Calculated properties

Q: What does r2SCAN+D3(BJ) give for Al2TeS2 (Cc) (remark: doubtful: it includes the strain energy of another functional's geometry)?
A: The E_mix (ref. Al2Te3 and Al2S3, both Cc) is 48.76 meV per atom.